Compound & Symmetry & Case & Theory & Remark & Result \\
\hline
bare W(110) surface & - & band of the antisymmetric W-C stretch of C bonded to O and three W (mixed with the symmetric W-O stretch of O bonded to C and two W; the higher in wavenumber of 2 such; one mode per cell) at the reacting site after the step Mo(CO)6 → Mo(CO)5* + CO*, in-plane cell area of 1.1 nm² & rev-vdW-DF2 & the product may have lower forms & d_avg of the bonds involved in the stretching mode 2.135 Å \\
SiH3N(CH3)2/CoSi2(110) with mixed Co/Si termination & - & - & rev-vdW-DF2 & this method missed its lab check on binding energies; an adsorbed state has a lower form, perhaps behind a barrier & ΔG of adsorption at 200 °C and a pressure of 10 Pa, harmonic adsorbate model 0.47 eV; ΔG of adsorption at 300 °C and a pressure of 10 Pa, harmonic adsorbate model 0.75 eV; ΔG of adsorption at 400 °C and a pressure of 10 Pa, harmonic adsorbate model 1.02 eV \\
wet chemical oxidation of the Ge-Si bond in SiGe (cluster model Ge(OH)F2-SiH3) by HO2⁻ in water & - & explicit solvation by 3 extra waters, 1 molar etchant, oxidation in more than one elementary step & LC-ωPBE-D3(BJ)/SMD//B3LYP-D4 & this method missed its lab check; the change with temperature is unreliable; ωB97M-V's barriers for Ge and SiGe are far above those from measured etch rates & decadic logarithm of the Eyring–Polanyi rate per bond in s⁻¹ at 80 °C with etchant at 1 mol dm⁻³ -1.6 \\
monoclinic hafnium oxide & - & carbon-for-oxygen substitution neighboring a niobium-for-hafnium substitution, charge -1, on the O site with 4 Hf at 2.14 to 2.25 Å, atom: Nb with 1 C at 1.92 Å and 6 O at 2.03 to 2.28 Å, part of the defect & r2SCAN ΔSCF & such values missed their lab check, which had only other elements & ΔE_B(Nb 3d) relative to Nb_Hf (q = +1) -2.38 eV; Nb 3d BE shift due to initial-state effects, relative to the Nb-on-Hf defect at q = +1 -2.10 eV; final-state component of the Nb 3d CLS (vs. Nb_Hf with q = +1) -0.28 eV \\
an extra Fe atom in amorphous Si3N4 & - & mean over cells' lowest sites & PBEsol on r2SCAN geometries & not checked against measurements; a learned potential made the glass; the guest binds to a flaw of the glass in some cells; this method may prefer other sites; charge or spin leaves the guest in some cells & acceptor level (0/-1) above E_v 1.78 eV \\
SH/H-terminated Ge(100)-(2×1) (one of each per dimer, all SH on the same side of the dimer row) & - & band of the Mo-O stretch of O bonded to Mo (the higher in wavenumber of 2 such; one mode per cell) at the reacting site after the step S-H* + MoO2Cl2 → S-MoO2Cl* + HCl, in-plane cell area of 1.3 nm² & r2SCAN+rVV10 & not checked against measurements; the product may have lower forms & per-cell infrared absorption intensity for light polarized normal to the surface 44 km/mol \\
Mo(NH2)I2* + H* → Mo(NH2)I* + HI* on the Mo/N-terminated β-Mo2N(001) surface & - & - & r2SCAN+rVV10//rev-vdW-DF2 & the same calculation in rev-vdW-DF2 missed its lab check; the program warned about an electronic state; no saddle, and the path may rise further; the top lies below the separated reactants or products & peak energy of the proposed reaction pathway with respect to the separately adsorbed reactants 1.99 eV \\
β-Si3N4(0001) with 6.0 NH2 and 6.0 NH per nm² & - & band of the N-H stretch of hydrogen-bonded NH2 bonded to Hf and Si (one mode per cell) at the reacting site after the step N-H* + HfBr4 → N-HfBr3* + HBr, 1.5 nm² cell & GGA-PBEsol & such values missed their lab check in r2SCAN+rVV10; the product may have lower forms & harmonic frequency ω 3029 cm^-1 \\
the gas-phase oxidative addition Rh(Me-amd)(CO) + CH3CH2I → Rh(Me-amd)(C2H5)I(CO) & - & Me-amd: N,N'-dimethylacetamidinate & r2SCAN-D4//ωB97X-D3(BJ) & the same calculation in ωB97M-V missed its lab check on transition metals' reaction enthalpies & 298 K reaction enthalpy -202.9 kJ mol⁻¹ \\
IGZO & P2/m & hafnium-for-indium substitution neighboring a native oxygen interstitial, ordered cation arrangement, at the In site with 6 O nearest neighbours, mean distance 2.19 Å, net magnetization 0 μB in charge state +1 and 1 μB in charge state 0, metastable structure in charge state +1 & DD-r2SCAN & a lower electronic state was found; one charge is never the lowest (negative U); such values missed their lab check & Franck–Condon shift d_FC in charge state +1, from the geometry of charge state 0 2.78 eV; S_HR in charge state +1, from the geometry of charge state 0 52; effective vibrational energy ħΩ of the charge +1 state along the +1/0 configuration coordinate 52 meV; effective vibrational energy ħΩ of the charge 0 state along the +1/0 configuration coordinate 35 meV \\
Ga dangling bond (backed by two As and one O) with Mg in place of the Ga near the interface of Al2O3 on cation-terminated In0.5Ga0.5As(001) & - & 0.4 Å into the In0.5Ga0.5As from interface 1, its upper cation-terminated (001) face against Al2O3 & HSE & one site in one model; shallow levels aren't counted & stable charge from the valence band maximum to the conduction band minimum of In0.5Ga0.5As 0.00 e \\
monoclinic gallium oxide & - & nitrogen-for-oxygen substitution neighboring an oxygen monovacancy, O sites with 4 Ga ligands, mean bond length 2.01 Å, and 4 Ga ligands, mean bond length 2.01 Å, net spin moment 1 μB when the charge is +2 and 0 μB when it is +1, metastable geometry at charge +2 & DD-r2SCAN & such values missed their lab check & spectral width of the emission at T = 0 K (e⁻ capture, initial q = +2) 0.57 eV \\
HfZrO4 & Pc & F on O's site next to La on Hf's site, polar orthorhombic phase, Hf and Zr in alternate (001) planes, charge +1, spin 1/2, on the O site with 1 Hf and 2 Zr at a mean 2.11 Å, about C1 symmetry, nucleus: Zr with 7 O at 2.01 to 2.35 Å, 2.11 Å from the atom with the most spin & PBEsol on HSE06 geometries & a lower, rearranged state exists; the isotropic part lacks core polarization & axial hyperfine parameter b of ⁹¹Zr (defined by A∥ = a + 2b) 0.68 MHz \\
ε-TaN(10-11), N termination, with H in a subsurface interstitial site & - & H areal density 1.2 nm⁻², energetically preferred site between 2.15 and 4.3 Å deep & r2SCAN+rVV10 on rescaled rev-vdW-DF2 geometries & the same calculation in rev-vdW-DF2 missed its lab check on pure metals & ΔE_abs for ½ H2(g) → H(abs) (exothermic negative) 0.52 eV; energy relative to adsorbed H 1.54 eV \\
reaction Ru(chd)(CO)3* + O* → Ru(CO)3* + cyclo[CH(O)CH2CH2CHCHCH]* on Ru(10-15) precovered with 5.9 O per nm² & - & 1.69 nm² cell, chd: 1,3-cyclohexadiene & harmonic transition-state theory on optB88-vdW//rev-vdW-DF2 & the same calculation in rev-vdW-DF2 missed its lab check on clean surfaces' barriers; a ligand is bound by another atom than usual; the layer rearranges into a higher form than its reference, and a lower one may exist; an adsorbed state may be short-lived; the barrier may be far too high, as the path may not begin at the reactant's lowest pose; the search may have missed a lower arrangement of the layer; only an estimate, as no saddle converged; may be too fast, as any rise to the separated fragments isn't counted & log10 of the forward rate constant in site⁻¹ s⁻¹ at 200 °C and unit coverages -7.3; log10 of the forward rate constant in site⁻¹ s⁻¹ at 300 °C and unit coverages -3.5; log10 of the forward rate constant in site⁻¹ s⁻¹ at 400 °C and unit coverages -0.9 \\
amorphous InZnO_x (In/Zn = 1/1) & - & O atom (neighbours Zn at 1.95 Å (which has 4 O), In at 2.07 Å (5 O), In at 2.14 Å (6 O), In at 2.25 Å (5 O); 2.55 Å from the defect) at an O vacancy (charge 0; the missing O was bonded to 3 In and 1 Zn; nearest metals Zn at 1.6 Å, In at 2.0 Å, In at 2.0 Å, In at 2.9 Å and In at 3.1 Å) & LAK ΔSCF on r2SCAN geometries & not checked against measurements; a learned potential made the glass & E_B(O 1s) − ⟨E_B(O 1s, defect-free film)⟩ 0.09 eV \\
platinum & Fm-3m & Ti on Pt's site at the coherent twin boundary on (111) & r²SCAN & - & Bader charge of Ti at the site nearest the fault plane 1.71 e; d_NN(Ti), site closest to fault plane 2.739 Å; Bader charge of Ti far from the fault 1.71 e; nearest-neighbor distance of Ti far from the fault 2.732 Å; relaxation volume at a bulk-like site far from the fault plane -0.9 Å3 \\
amorphous In-Ga-Zn oxide (In:Ga:Zn = 5:1:3) & - & Ga atom (bonded to 4 O; 3.33 Å from the defect) at interstitial H (charge -1; as H on metal; nearest metals Zn at 1.7 Å, In at 1.9 Å, Zn at 2.6 Å, In at 3.2 Å and In at 3.3 Å) & r²SCAN & such values missed their lab check; a learned potential made the glass; usually not the lowest form at this charge; includes a lasting rearrangement of the glass; the sign means little, as η is near 1 & ⁷¹Ga quadrupole coupling constant (C_Q) 9.6 MHz; asymmetry parameter of the nuclear quadrupole interaction 0.94 \\
an N vacancy near the interface of pseudomorphic Al0.5Ga0.5N on GaN(0001) & - & 1.6 Å into the GaN from interface 1, the Ga face, (0001), of GaN against Al0.5Ga0.5N, at a site bonded to 4 Ga & r²SCAN & one site in one model; the same calculation in HSE06 missed its lab check & effective Hubbard correlation energy U of the defect at charge +2 -0.02 eV; effective Hubbard correlation energy U of the defect at charge +1 2.57 eV; effective Hubbard correlation energy U of the defect at charge 0 0.16 eV \\
gaseous CuCl(C2Me2) & - & name: (2-butyne)chlorocopper & G0W0@ωB97X-D3(BJ)//ωB97X-D3(BJ) & not checked against measurements & binding energy of occupied level 1, counted from the highest, with levels of like energy grouped 9.1 eV; binding energy of occupied level 2, counted from the highest, with levels of like energy grouped 9.4 eV; binding energy of occupied level 3, counted from the highest, with levels of like energy grouped 9.4 eV; binding energy of occupied level 4, counted from the highest, with levels of like energy grouped 10.3 eV; binding energy of occupied level 5, counted from the highest, with levels of like energy grouped 10.4 eV; binding energy of occupied level 6, counted from the highest, with levels of like energy grouped 10.6 eV \\
reaction Ni(iPr-amd)2* → Ni(CH3CH(CH3)NC(CH2)NCH(CH3)CH3)(iPr-amd)* + H* on Ni/Si-terminated NiSi(111) precovered with 3.9 I per nm² & - & 1.54 nm² cell, iPr-amd: N,N'-diisopropylacetamidinate & optB88-vdW//rev-vdW-DF2 & the same calculation in rev-vdW-DF2 missed its lab check on clean surfaces' barriers; the barrier may be too high, as the path starts above the reactants' lowest state; it binds differently on the clean surface & TS energy shift, covered minus clean surface, gas-referenced 2.60 eV \\
4H-SiC & P63mc & B on Si's site next to Cl on C's site, 4H polytype, charge +1, spin 1/2, on the hexagonal site of C and the quasi-cubic site of Si, about C1 symmetry, nucleus: Si with 4 C at 1.87 to 1.90 Å, 3.14 Å from the atom with the most spin & DD-PBE0 on HSE06 geometries & rough, as it's sensitive to the k-mesh; the isotropic part lacks core polarization & isotropic ²⁹Si hyperfine parameter A_iso -24.9 MHz; ²⁹Si anisotropic HFCC A_aniso (A∥ = A_iso + 2A_aniso) -1.21 MHz \\
amorphous Al2O3 on amorphous InGaZnO4 & - & O vacancy with added H (charge +3; 1.6 Å into the amorphous InGaZnO4 from the interface; nearest its centre are H at 0.0 Å, O at 1.0 Å and Zn at 2.5 Å) in a stack & PBEsol on HSE06 geometries & atoms' shifts narrowly missed their lab check; one small model of the interface; includes a wider rearrangement of the stack; an unsure alignment; atoms move off their sites; the passivant doesn't stay bonded at the defect & initial-state contribution to the defect-induced O 1s binding-energy shift of an atom 3.4 Å from the defect's center 0.53 eV; initial-state contribution to the defect-induced Ga 2p binding-energy shift of an atom 3.4 Å from the defect's center 0.59 eV; initial-state contribution to the defect-induced In 3d binding-energy shift of an atom 3.4 Å from the defect's center 0.67 eV; initial-state contribution to the defect-induced O 1s binding-energy shift of an atom 3.6 Å from the defect's center 1.19 eV \\
alpha-quartz silica & P3_221 & sulfur-for-oxygen substitution neighboring a lithium interstitial defect, net magnetization 1 μB (q = 0), 0 μB (q = -1) & HISS & one charge is never the lowest (negative U); such barriers missed their lab check, and real ones can be far lower & classical thermal barrier for electron capture from the 1D configuration-coordinate model, starting charge state 0 0.11 eV; Marcus barrier height for electron trapping at the defect with charge 0 0.02 eV; hole capture barrier from Marcus theory (initial charge state -1) 1.90 eV \\
CdTe (F-43m) with Cl on 6.25% of the Te sites (9.0×10²⁰ cm⁻³) & - & periodic array of neutral dopants, at the undoped r2SCAN+rVV10 lattice, no spin-orbit coupling & HSE06 on r2SCAN geometries & not checked against measurements & ΔE_VBM (doped minus undoped, host cores aligned) -0.123 eV; remaining spectral weight at the top of the valence band 91 %; Cl-projected weight of the valence-band edge 0.7 %; CBM shift upon doping, with host-core alignment -0.304 eV; unfolded spectral weight of the conduction band minimum 93 %; chlorine character of the conduction band edge 2.3 % \\
AlN (10-10) surface, otherwise clean & - & reaction Ga(CH3)2* → GaCH3* + CH3* (decomposition of an adsorbed fragment; the group's CH3 moves to a surface Al atom that is three or more bonds from its site, and its Ga atom bonds to a surface N atom that is two bonds from its site) at two bonded surface atoms (Al-H and N-Ga(CH3)2), A = 1.23 nm² per surface cell & r2SCAN+rVV10 & - & transition-state Bader charge of the reacting N atom -2.39 e; transition-state Bader charge of the reacting Al atom 2.48 e; transition-state Bader charge of the reacting Ga atom 1.43 e; transition-state Bader charge of the reacting C atom -0.74 e \\
gallium phosphide & P6_3mc & wurtzite-type, stretched along [0001] with transverse and shear stresses relaxed to zero & r²SCAN & - & true tensile stress at 15% strain 16.4 GPa; true tensile stress at 16.2% strain 16.2 GPa; true tensile stress at 17.5% strain 15.8 GPa \\
ion-pair production in the gas phase (e + WF5(SH) → WF4(SH)⁺ + F⁻ + e) & - & - & CCSD(T)//ωB97X-D3(BJ) & not checked against measurements; some of this molecule's thresholds have a large triples correction & thermodynamic energy threshold E_thr at 0 K 9.66 eV \\
α-Al2O3 & R-3c & Ga on Al's site next to a vacancy of O, charge +1, spin 1/2, about C1 symmetry, nucleus: O with 3 Al at 1.86 to 1.97 Å and 1 Ga at 1.90 Å, 1.9 Å from the atom with the most spin & r2SCAN on HSE06 geometries & this charge is never the stable one; in a test radical the isotropic part was over 25% off the all-electron value & ¹⁷O hyperfine coupling (A_xx + A_yy + A_zz)/3 -21.3 MHz; anisotropic part b of the ¹⁷O hyperfine interaction (A∥ = a_iso + 2b) -6.37 MHz \\
reaction Al(CH3)3I* + Cu* → Al(CH3)2I* + Cu(CH3)* on Cu(111) & - & - & harmonic transition-state theory on RPBE//rev-vdW-DF2 & an adsorbate has partly split; the path may rise further; only an estimate, as no saddle converged & log10 of the forward rate constant in site⁻¹ s⁻¹ at 200 °C and unit coverages 5.4; log10 of the forward rate constant in site⁻¹ s⁻¹ at 300 °C and unit coverages 6.3; log10 of the forward rate constant in site⁻¹ s⁻¹ at 400 °C and unit coverages 6.9 \\
reaction Si3H8* → SiH3SiH2* + SiH3* on Si-terminated PtSi(011) (axes b < a < c) precovered with 6.3 Cl per nm² & - & in-plane cell area 1.58 nm² & harmonic transition-state theory on optB88-vdW//rev-vdW-DF2 & the same calculation in rev-vdW-DF2 missed its lab check on clean surfaces' barriers; the surface itself rearranges & log10 k_b (s⁻¹ per site, unit coverages) at 300 °C -1.3 \\
rhodium silicide & Pnma & C trapped at a vacancy of Rh, C adjacent to 4 Si and 1 Rh, with off-site displacement of host Si & r²SCAN & - & d_min(C-Si) 1.87 Å; d_min(C-Rh) 2.25 Å; d(C–V_Rh) with the vacancy at the nearest ideal Rh site 0.99 Å; separation between the carbon atom and the closest vacant silicon lattice site 3.2 Å \\